First-principles data

rev-vdW-DF2//r2SCAN+rVV10 gives the reaction [C4H9S]* + Mo(C6H6)2 → [C4H9S]Mo(C6H6)* + C6H6 at a full inhibitor layer of butanethiol (bound by BuSH → C4H9S* + ½ H2; 5.9 per nm²) on bare Mo(110) slab (1.54 nm² supercell) (remark: not checked against measurements; a structure isn't fully relaxed; from a constrained structure, not a true saddle) a ΔE_TS (vs. separated reactants) of 6.77 eV and a ΔE‡ (from the adsorbed state) of 7.02 eV.
rev-vdW-DF2//r2SCAN+rVV10 predicts that the reaction Ru(EtCp)2 → Ru(EtCp)* + EtCp* (Ru(EtCp)2 = bis(ethylcyclopentadienyl)ruthenium) at a full inhibitor layer of pyridine (bound by pyridine → C5H4N* + ½ H2; 4.7 per nm²) on bare Cu(111) slab (1.48 nm² supercell) (remark: not checked against measurements; a surface atom is drawn up, over an unknown barrier; from a constrained structure, not a true saddle) has a ΔE_TS (vs. separated reactants) of 3.61 eV, a ΔE‡ (from the adsorbed state) of 4.15 eV and a change in transition-state energy on inhibition, inhibited minus uninhibited, most favourable site on each surface of 3.51 eV.
rev-vdW-DF2//r2SCAN+rVV10 predicts that the reaction Hf(MeCp)2Me(OMe) → C14H19HfO* + H* (by C-H scission; Hf(MeCp)2Me(OMe) = methoxo(methyl)bis(methylcyclopentadienyl)hafnium) at a full inhibitor layer of 3-hexyne (bound by hexyne → C6H9* + ½ H2; 3.2 per nm²) on bare Ru(0001) slab (1.57 nm² supercell) (remark: not checked against measurements) has a ΔE_TS (vs. separated reactants) of 1.58 eV, a ΔE‡ (from the adsorbed state) of 2.22 eV and a change in transition-state energy on inhibition, inhibited minus uninhibited, most favourable site on each surface of 3.30 eV.
r2SCAN+rVV10 gives the reaction Ru(tmm)(CO)3 → Ru(tmm)(CO)2* + CO (Ru(tmm)(CO)3 = tricarbonyl(trimethylenemethane)ruthenium) at a full inhibitor layer of butanethiol (bound by BuSH + OH* → C4H9S* + H2O; 2.7 per nm²) on amorphous TiO2 with 4.1 OH/nm² (1.46 nm² supercell) (remark: not checked against measurements; one patch of a glass that a learned potential made) a ΔE_TS (vs. separated reactants) of 1.26 eV, a ΔE‡ (from the adsorbed state) of 2.02 eV, a change in transition-state energy on inhibition, inhibited minus uninhibited, most favourable site on each surface of 0.28 eV, a final-state energy with products adsorbed, relative to reactants at infinite separation of 1.01 eV and an overall energy change of reaction from isolated reactants to isolated products of 1.02 eV.
optB88-vdW//r2SCAN+rVV10 gives the reaction O-H* + Hf(NMe2)4 → O-Hf(NMe2)3* + HNMe2 (Hf(NMe2)4 = tetrakis(dimethylamido)hafnium) at a full inhibitor layer of bis(dimethylamino)dimethylsilane (bound by SiMe2(NMe2)2 + H* → SiC4H12N* + C2H7N; 2.3 per nm²), less one molecule per cell, on hydroxylated (-111) surface of monoclinic ZrO2, with 4.5 bridging OH groups per nm² (1.33 nm² supercell) (remark: not checked against measurements) a ΔE_TS (vs. separated reactants) of -1.46 eV, a ΔE‡ (from the adsorbed state) of 0.50 eV, a change in transition-state energy on inhibition, inhibited minus uninhibited, most favourable site on each surface of 0.76 eV, a final-state energy with products adsorbed, relative to reactants at infinite separation of -1.99 eV and an overall energy change of reaction from isolated reactants to isolated products of -2.43 eV.
optB88-vdW//r2SCAN+rVV10 gives the reaction HfCp(NMe2)3 → Hf(C5H5)(NMe2)2* + NMe2* (HfCp(NMe2)3 = (cyclopentadienyl)tris(dimethylamido)hafnium) at a full inhibitor layer of benzaldehyde (bound by benzaldehyde → C7H5O* + ½ H2; 2.0 per nm²) on bare W(110) slab (1.48 nm² supercell) (remark: not checked against measurements; from a constrained structure, not a true saddle; the inhibitors move aside, over an unknown barrier) a ΔE_TS (vs. separated reactants) of 2.18 eV, a ΔE‡ (from the adsorbed state) of 3.20 eV and a change in transition-state energy on inhibition, inhibited minus uninhibited, most favourable site on each surface of 4.42 eV.
rev-vdW-DF2 on r2SCAN+rVV10 geometries predicts that the reaction Si-O + H2O → Si-OH + H-O of one molecule with one Si-O bond in bond-switching model of amorphous SiO2 at normal density (at a typical Si–O–Si linkage of 157°, breaking bond 1.62 Å, target Si bonded to 4 O, leaving O to 2 Si) (remark: barely checked against measurements; the glass is a bond-switching model; probably about 0.2 eV too low, to judge by coupled cluster on molecules) has a transition-state energy relative to the gas-phase molecule and pristine glass of 1.56 eV and an E_act with respect to the molecule's most favorable state next to the bond of 1.83 eV.
PBE0-D3(BJ) on r2SCAN+rVV10 geometries predicts that the reaction As-Se + H2O → As-OH + H-Se of one molecule with one As-Se bond in As2Se3 with an amorphous structure (lowest among the bonds of this kind examined) (remark: barely checked against measurements; a learned potential made the glass; probably about 0.2 eV too low, to judge by coupled cluster on molecules; the molecule may have easier ways to react; includes a lasting rearrangement of the glass) has a transition-state energy relative to the gas-phase molecule and pristine glass of 0.54 eV.
ωB97M-V//r2SCAN+rVV10 predicts that the reaction [C6H13S]* + HfCl4 → Cl* + [C6H13S]HfCl3 at a full inhibitor layer of hexanethiol (bound by HexSH + OH* → C6H13S* + H2O; 4.2 per nm²) on amorphous HfO2 with 6.7 OH/nm² (1.19 nm² supercell) (remark: not checked against measurements; from a constrained structure, not a true saddle; one patch of a glass that a learned potential made; the top may be a constrained point on the way into the layer) has a ΔE_TS (vs. separated reactants) of 0.10 eV.
rev-vdW-DF2//r2SCAN+rVV10 predicts that the reaction [C2F3O2]* + Mo(CO)6 → [C2F3O2]Mo(CO)5* + CO at a full inhibitor layer of CF3COOH (bound by CF3COOH + NH2* → C2O2F3* + NH3; 3.4 per nm²) on a-Si3N4 with 4.3 NH2/nm² and 4.3 NH/nm² (1.16 nm² supercell) (remark: not checked against measurements; its edge-sharing tetrahedra may be unusually reactive; one patch of a glass that a learned potential made; the slab has a lower form) has a ΔE_TS (vs. separated reactants) of 0.98 eV, a ΔE‡ (from the adsorbed state) of 1.38 eV, a final-state energy with products adsorbed, relative to reactants at infinite separation of 0.76 eV and an overall energy change of reaction from isolated reactants to isolated products of 0.76 eV.
rev-vdW-DF2//r2SCAN+rVV10 predicts that the reaction Ru(PhEt)(Et-chd) → Ru(PhEt)* + Et-chd* (Ru(PhEt)(Et-chd) = (1-ethyl-1,4-cyclohexadiene)(ethylbenzene)ruthenium) at a full inhibitor layer of aniline (bound by aniline → C6H6N* + ½ H2; 4.5 per nm²) on clean TiN(100) surface (1.78 nm² supercell) (remark: not checked against measurements; a structure isn't fully relaxed; a surface atom is drawn up, over an unknown barrier; from a constrained structure, not a true saddle; its electronic state is in doubt) has a ΔE_TS (vs. separated reactants) of 5.74 eV, a ΔE‡ (from the adsorbed state) of 6.26 eV and a change in transition-state energy on inhibition, inhibited minus uninhibited, most favourable site on each surface of 5.35 eV.
r2SCAN on r2SCAN+rVV10 geometries gives the reaction Si-O + NH3 → Si-NH2 + H-O of one molecule with one Si-O bond in MgSiO3 with an amorphous structure (single representative site, bond length 1.61 Å, nearest neighbors 4 O for the attacked Si and 1 Si and 3 Mg for the leaving O, whose other bonds lie at 82°, 99° and 113° to the breaking bond) (remark: barely checked against measurements; a learned potential made the glass; other bonds change too; probably about 0.2 eV too low, to judge by coupled cluster on molecules; the search is unsure in glasses with a metal; the attacked bond doesn't fully break) a transition-state energy relative to the gas-phase molecule and pristine glass of 2.71 eV.
optB88-vdW//r2SCAN+rVV10 predicts that the reaction OH* + benzotriazole → C6H4N3* + H2O on amorphous Al2O3 with 7.2 OH per nm² (1.11 nm² cell) (remark: r2SCAN+rVV10 missed its lab check on barriers; a higher saddle may lie on the way; one patch of a glass that a learned potential made; other bonds change too; the slab has a lower form) has a ΔE_TS (vs. separated reactants) of -0.95 eV.